Computed values

1. an O vacancy with added H near the interface of orthorhombic HfO2(100) on amorphous SiO2, 0.7 Å into the orthorhombic HfO2 from interface 1: HISS (remark: one site in one model; not checked against measurements) detachment energy of hydrogen as a free atom, with the charge state staying at +1 3.83 eV, detachment energy of hydrogen as a free atom, with the charge state staying at 0 3.07 eV, detachment energy of hydrogen as a free atom, with the charge state staying at -1 3.33 eV, binding energy (positive if bound) relative to a free H atom (Fermi level at the CBM of orthorhombic HfO2) 3.05 eV
2. an O vacancy with added H near the interface of orthorhombic Hf0.5Zr0.5O2(100) on amorphous SiO2, 1.9 Å into the amorphous SiO2 from interface 1: HISS (remark: one site in one model; the passivant doesn't stay bonded at the defect; not checked against measurements) detachment energy of hydrogen as a free atom, with the charge state staying at +1 5.13 eV, binding energy (positive if bound) relative to a free H atom (Fermi level at mid-gap of orthorhombic Hf0.5Zr0.5O2) 3.74 eV
3. H at an O vacancy near the interface of amorphous Al2O3 with SnO(001), at a depth of 2.7 Å in the SnO from interface 1: HISS (remark: one site in one model; not checked against measurements) detachment energy of hydrogen as a free atom, with the charge state staying at 0 1.84 eV
4. Mg replacing Ga, plus added H, near the interface of an amorphous HfO2 layer on amorphous InGaZnO4, 3.1 Å from interface 1 on the amorphous InGaZnO4 side: HISS (remark: one site in one model; not checked against measurements) detachment energy of hydrogen as a free atom, with the charge state staying at +1 3.34 eV, detachment energy of hydrogen as a free atom, with the charge state staying at 0 5.15 eV
5. an O vacancy with added H near the interface of Al2O3 on GaN(0001), 1.1 Å into the amorphous Al2O3 from interface 2, the N face, (000-1), of GaN against Al2O3: r2SCAN (remark: one site in one model; the defect moves or rebonds away from this site; a lower structure may be missing; the passivant doesn't stay bonded at the defect; its depth differs with its charge; not checked against measurements) binding energy relative to an isolated H atom (positive if bound) with the Fermi level at the valence band maximum of GaN 2.74 eV, binding energy relative to an isolated H atom with the Fermi level at midgap of GaN (positive = bound) 1.56 eV
6. Ge vacancy with added H near the interface of pseudomorphic Si0.5Ge0.5 on Si(001), at a depth of 3.5 Å in the Si0.5Ge0.5 from interface 1: r2SCAN (remark: one site in one model; not checked against measurements) detachment energy of hydrogen as a free atom, with the charge state staying at -1 2.82 eV, detachment energy of hydrogen as a free atom, with the charge state staying at -2 2.60 eV, binding energy relative to an isolated H atom with the Fermi level at midgap of Si0.5Ge0.5 (positive = bound) 2.81 eV, E_bind(H) (isolated-atom reference, exothermic positive, E_F = E_CBM of Si0.5Ge0.5) 2.61 eV
7. O dangling bond (backed by one Si) with added H near the interface of amorphous SiO2 on monolayer MoS2, 0.5 Å from interface 1 on the amorphous SiO2 side: r2SCAN+rVV10 (remark: one site in one model; a lower structure may be missing; the same calculation in HSE06 missed its lab check) binding energy (positive if bound) relative to a free H atom, Fermi level at mid-gap of monolayer MoS2 4.65 eV, passivation energy relative to a free H atom (positive for binding), E_F at the conduction-band edge of monolayer MoS2 3.79 eV
8. B on Si's site with added H near the interface of pseudomorphic Si0.75Ge0.25 on Si(001), 0.7 Å into the Si0.75Ge0.25 from interface 1: HISS (remark: one site in one model; the passivant doesn't stay bonded at the defect; not checked against measurements) detachment energy of hydrogen as a free atom, with the charge state staying at -1 0.18 eV
9. N on O's site with added H near the interface of amorphous Al2O3 on amorphous InGaZnO4, 6.6 Å into the amorphous InGaZnO4 from interface 2: HSE06 (remark: one site in one model; the passivant doesn't stay bonded at the defect; includes a wider rearrangement of the stack; not checked against measurements) detachment energy of hydrogen as a free atom, with the charge state staying at 0 4.91 eV
10. •N≡Ga3 dangling bond with an added H, near the interface of HfO2 on GaN(0001), 1.3 Å from the HfO2/N-face GaN(000-1) interface (interface 2), on the GaN side: HISS (remark: one site in one model; the defect moves or rebonds away from this site; a lower structure may be missing; not checked against measurements) binding energy relative to an isolated H atom (positive if bound) with the Fermi level at the valence band maximum of GaN 3.00 eV
11. an O vacancy with added H near the interface of SiO2 on the polar faces of 4H-SiC (model 3), 0.8 Å into the amorphous SiO2 from interface 1, the Si face, (0001), of 4H-SiC against SiO2: r2SCAN (remark: one site in one model; the carrier is trapped on other atoms nearby; its depth differs with its charge; not checked against measurements) detachment energy of hydrogen as a free atom, with the charge state staying at -1 2.03 eV
12. C-for-O substitution with extra H near the interface of a-SiO2 capping a-InGaZnO4 (model 2), 6.6 Å from interface 1 on the amorphous InGaZnO4 side: r2SCAN (remark: one site in one model; not checked against measurements) detachment energy of hydrogen as a free atom, with the charge state staying at -1 3.69 eV
13. C substituting for O, with extra H, close to the interface of amorphous Al2O3 with bixbyite-type In2O3(001), 0.4 Å from interface 1 on the amorphous Al2O3 side: HISS (remark: one site in one model; not checked against measurements) detachment energy of hydrogen as a free atom, with the charge state staying at -1 4.32 eV, BE w.r.t. free H atom (positive = bound, E_F at bixbyite In2O3 CB edge) 3.86 eV
14. near-interface V_As–H defect at Al2O3 on the cation-terminated In0.5Ga0.5As(001) surface, d = 7.9 Å into In0.5Ga0.5As, measured from interface 1 (Al2O3 on the upper, cation-terminated (001) face of In0.5Ga0.5As): r2SCAN (remark: one site in one model; not checked against measurements) detachment energy of hydrogen as a free atom, with the charge state staying at +1 2.03 eV, detachment energy of hydrogen as a free atom, with the charge state staying at 0 2.88 eV, binding energy relative to an isolated H atom (positive if bound) with the Fermi level at the valence band maximum of In0.5Ga0.5As 2.39 eV, binding energy relative to an isolated H atom with the Fermi level at midgap of In0.5Ga0.5As (positive = bound) 2.48 eV, E_bind(H) (isolated-atom reference, exothermic positive, E_F = E_CBM of In0.5Ga0.5As) 2.58 eV
15. V_O–H complex near the a-Al2O3/1L-WSe2 interface, 1.7 Å from interface 1 on the amorphous Al2O3 side: r2SCAN+rVV10 (remark: one site in one model; not checked against measurements) detachment energy of hydrogen as a free atom, with the charge state staying at +1 3.71 eV, passivation energy relative to a free H atom (positive for binding), E_F at the valence-band edge of monolayer WSe2 3.60 eV, binding energy (positive if bound) relative to a free H atom, Fermi level at mid-gap of monolayer WSe2 2.89 eV, passivation energy relative to a free H atom (positive for binding), E_F at the conduction-band edge of monolayer WSe2 2.19 eV
16. Mg on Ga's site with added H near the interface of Si3N4 on the polar faces of GaN, 5.9 Å from the Si3N4/Ga-face GaN(0001) interface (interface 1), on the GaN side: HSE06 (remark: one site in one model; not checked against measurements) binding energy relative to an isolated H atom (positive if bound) with the Fermi level at the valence band maximum of GaN 3.95 eV, binding energy relative to an isolated H atom with the Fermi level at midgap of GaN (positive = bound) 2.34 eV, E_bind(H) (isolated-atom reference, exothermic positive, E_F = E_CBM of GaN) 0.74 eV
17. P occupying a lattice site of Si with additional H near the interface between a film of Al2O3 and its Si(001) substrate, distance from interface 1 3.2 Å, within Si, upper (001) face adjoining Al2O3: r2SCAN (remark: one site in one model; includes a wider rearrangement of the stack; the passivant doesn't stay bonded at the defect; not checked against measurements) binding energy relative to an isolated H atom with the Fermi level at the Si valence band maximum (positive = bound) 1.29 eV, hydrogen binding energy referenced to the free atom for a Fermi level in the middle of the silicon band gap (positive when bound) 1.67 eV, H binding energy with respect to the isolated atom, Fermi energy at the conduction-band edge of Si (positive if binding is favourable) 2.05 eV
18. V_P-H complex near the interface of Al2O3 on In-terminated InP(001), d = 2.0 Å into InP, measured from interface 1 (Al2O3 on the upper, cation-terminated (001) face of InP): HSE06 (remark: one site in one model; includes a wider rearrangement of the stack; its depth differs with its charge; not checked against measurements) detachment energy of hydrogen as a free atom, with the charge state staying at -1 2.30 eV
19. V_N–H complex near the pseudomorphic Al0.25Ga0.75N/GaN(0001) interface, 1.6 Å into the Al0.25Ga0.75N from interface 2, the N face, (000-1), of GaN against Al0.25Ga0.75N: HISS (remark: one site in one model; the passivant doesn't stay bonded at the defect; not checked against measurements) detachment energy of hydrogen as a free atom, with the charge state staying at +2 3.53 eV, binding energy relative to an isolated H atom (positive if bound) with the Fermi level at the valence band maximum of GaN 2.63 eV, binding energy relative to an isolated H atom with the Fermi level at midgap of GaN (positive = bound) 2.33 eV
20. V_S–H complex near the a-HfO2/1L-MoS2 interface, interface 1, 1.5 Å deep in the monolayer MoS2: HSE06+D3(BJ) (remark: one site in one model; the passivant doesn't stay bonded at the defect; a broken-symmetry spin state; its depth differs with its charge; not checked against measurements) detachment energy of hydrogen as a free atom, with the charge state staying at 0 3.66 eV
21. Si vacancy with added H near the interface of SiO2 on Si0.75Ge0.25(001) strained to Si, at a depth of 3.5 Å in the Si0.75Ge0.25 from interface 1: r2SCAN (remark: one site in one model; a nearby site is lower; a lower state of another sort isn't counted; includes a wider rearrangement of the stack; the defect moves or rebonds away from this site; not checked against measurements) detachment energy of hydrogen as a free atom, with the charge state staying at 0 3.50 eV, detachment energy of hydrogen as a free atom, with the charge state staying at -1 3.57 eV, binding energy relative to an isolated H atom (positive if bound) with the Fermi level at the valence band maximum of Si0.75Ge0.25 3.50 eV, binding energy relative to an isolated H atom with the Fermi level at midgap of Si0.75Ge0.25 (positive = bound) 3.57 eV
22. V_O + H near the interface of a-Al2O3 on a-InGa3Zn2O8, 5.2 Å from interface 1 on the amorphous Al2O3 side: HISS (remark: one site in one model; a lower structure may be missing; the passivant doesn't stay bonded at the defect; its depth differs with its charge; not checked against measurements) detachment energy of hydrogen as a free atom, with the charge state staying at +2 1.43 eV
23. an As vacancy with added H near the interface of pseudomorphic In0.5Ga0.5As on InP(001), 0.8 Å into the In0.5Ga0.5As from interface 1: HISS (remark: one site in one model; not checked against measurements) detachment energy of hydrogen as a free atom, with the charge state staying at +1 2.09 eV, detachment energy of hydrogen as a free atom, with the charge state staying at 0 2.92 eV, detachment energy of hydrogen as a free atom, with the charge state staying at -1 2.69 eV, detachment energy of hydrogen as a free atom, with the charge state staying at -2 2.75 eV, binding energy relative to an isolated H atom with the Fermi level at midgap of In0.5Ga0.5As (positive = bound) 2.47 eV, E_bind(H) (isolated-atom reference, exothermic positive, E_F = E_CBM of In0.5Ga0.5As) 2.89 eV
24. vacant N site with H introduced at the defect near the boundary between Si3N4 and (001)-oriented Si, 0.3 Å from interface 1 on the amorphous Si3N4 side: HSE06 (remark: one site in one model; the defect moves or rebonds away from this site; includes a wider rearrangement of the stack; its depth differs with its charge; not checked against measurements) H binding energy with respect to the isolated atom, Fermi energy at the conduction-band edge of Si (positive if binding is favourable) 1.77 eV